First-principles data

## SrPtO3 [Pbca], face: (0 2 1)
DFT-r2SCAN results
surface energy of the most stable (021) termination: 1.05 J m-2